Computed values

Cr4Ni [Fmmm] | LDA | DOS near EF (about ±0.2 eV) 0.899 states/eV per atom
(100)-oriented MgAg2Cu surface [I-4m2], 5.9 Å film | HSE06 | DOS near EF (about ±0.2 eV) 0.322 states/eV per atom
(110)-oriented ScAg4 surface [I4/m], 9.2 Å film | HSE03 | DOS near EF (about ±0.2 eV) 0.479 states/eV per atom
(001)-oriented Ag2Al surface [C2/c], 4.6 Å film | HSE06 (remark: doubtful) | DOS near EF (about ±0.2 eV) 0.325 states/eV per atom
(11-20)-oriented LaPtPdIn surface [P-6m2], 4.6 Å film | PBEsol | DOS near EF (about ±0.2 eV) 0.483 states/eV per atom
(010)-oriented V4Ni2P3 surface [Amm2], 10.5 Å film | HISS | DOS near EF (about ±0.2 eV) 0.396 states/eV per atom
SrMgAu2Ga2 [P-3m1], (10-10) surface, 11.6 Å film | HSE06 (remark: doubtful) | DOS near EF (about ±0.2 eV) 0.421 states/eV per atom
(110)-oriented LiTiFePt surface [F-43m], 6.2 Å film | LDA | DOS near EF (about ±0.2 eV) 1.071 states/eV per atom | degree of spin polarisation around EF -55.09 % | largest local spin magnetic moment μ_spin 2.142 Bohr magnetons
CoNiCu4 [P3m1], (11-20) surface, 6.2 Å film | r2SCAN | DOS near EF (about ±0.2 eV) 0.540 states/eV per atom | degree of spin polarisation around EF -42.76 % | largest local spin magnetic moment μ_spin 2.060 Bohr magnetons
Ta3Pd [Cmmm], (100) surface, 5.2 Å film | r2SCAN+SOC | DOS near EF (about ±0.2 eV) 1.048 states/eV per atom
TaRh8 [I4/mmm], (110) surface, 11.4 Å film | N12 | DOS near EF (about ±0.2 eV) 1.417 states/eV per atom
(10-10)-oriented IrCo4Pt surface [P-3m1], 9.0 Å film | r2SCAN | DOS near EF (about ±0.2 eV) 0.840 states/eV per atom | degree of spin polarisation around EF -49.85 % | largest local spin magnetic moment μ_spin 2.185 Bohr magnetons
(010)-oriented Ba3Ge4 surface [Immm], 7.5 Å film | optB88-vdW | DOS near EF (about ±0.2 eV) 0.616 states/eV per atom
Nb8In [I4/mmm], (100) surface, 19.7 Å film | HSE06 | DOS near EF (about ±0.2 eV) 0.826 states/eV per atom
Hf2CuZn6 [P-3m1] | HSE12s | DOS near EF (about ±0.2 eV) 0.497 states/eV per atom
Ta3Cr, (110) film, about 9 Å thick | PBEsol | DOS near EF (about ±0.2 eV) 1.056 states/eV per atom
(110)-oriented TiHfNbC3 surface [I4mm], 6.7 Å film | PBEsol | DOS near EF (about ±0.2 eV) 0.254 states/eV per atom
(100)-oriented YFe2Ge2 surface [I4/mmm], 5.9 Å film | HISS | DOS near EF (about ±0.2 eV) 0.338 states/eV per atom | degree of spin polarisation around EF 22.77 % | largest local spin magnetic moment μ_spin 2.892 Bohr magnetons
As3Se4 [R-3m] | HSE06+D3(BJ) | DOS near EF (about ±0.2 eV) 0.375 states/eV per atom
(110)-oriented MoIr surface [P4/mmm], 3.9 Å film | r2SCAN (remark: doubtful) | DOS near EF (about ±0.2 eV) 0.960 states/eV per atom
RuNi4Al5 [P4/m], (110) surface, 13.6 Å film | PBEsol | DOS near EF (about ±0.2 eV) 0.461 states/eV per atom
Ti2MoCu [Fm-3m] | PBEsol | DOS near EF (about ±0.2 eV) 0.799 states/eV per atom | average vF 3.453 10⁵ m/s | Hill-averaged shear modulus GH 66.45 GPa | polycrystalline Young's modulus (Hill) 176.4 GPa | stiffness matrix element C11 239.5 GPa | stiffness matrix element C12 135.2 GPa
(10-11)-oriented Ni surface [R-3m], 10.5 Å film | HISS (remark: doubtful: the cells may be in different spin or electronic states, so their differences needn't come from the stated change) | DOS near EF (about ±0.2 eV) 0.201 states/eV per atom | degree of spin polarisation around EF -2.39 % | largest local spin magnetic moment μ_spin 1.056 Bohr magnetons
Rh6CoPt2, (100) film, about 11 Å thick (on the ordered crystal's own axes) | PBEsol | DOS near EF (about ±0.2 eV) 1.617 states/eV per atom | degree of spin polarisation around EF -2.81 % | largest local spin magnetic moment μ_spin 1.854 Bohr magnetons
(100)-oriented RhPt2Zn surface [I4/mmm], 5.8 Å film | WC | DOS near EF (about ±0.2 eV) 0.982 states/eV per atom | largest local spin magnetic moment μ_spin 0.002 Bohr magnetons
(0001)-oriented Sc6Sn2O surface [P-3m1], 15.3 Å film | HSE06 | DOS near EF (about ±0.2 eV) 0.778 states/eV per atom
(10-10)-oriented Y2NO surface [R-3m], 9.8 Å film | HISS | DOS near EF (about ±0.2 eV) 0.211 states/eV per atom
HfZr2CN2 [I4/mmm] | PBEsol | DOS near EF (about ±0.2 eV) 0.262 states/eV per atom | Hill-averaged shear modulus GH 180.7 GPa | polycrystalline Young's modulus (Hill) 441.1 GPa | stiffness matrix element C11 496.3 GPa | stiffness matrix element C12 187.8 GPa | stiffness matrix element C13 111.3 GPa
(001)-oriented Ni8Ga2Sb surface [C2/m], 10.9 Å film | r2SCAN | DOS near EF (about ±0.2 eV) 0.871 states/eV per atom
(110)-oriented Ti2TaZn surface [P4/mmm], 4.5 Å film | AM05 | DOS near EF (about ±0.2 eV) 1.314 states/eV per atom
(110)-oriented Fr3Bi surface [Fm-3m], 13.3 Å film | r2SCAN+SOC (remark: doubtful) | DOS near EF (about ±0.2 eV) 0.524 states/eV per atom
(110)-oriented NiAu4Zn3 surface [P4/mmm], 4.4 Å film | AM05 (remark: doubtful) | DOS near EF (about ±0.2 eV) 0.453 states/eV per atom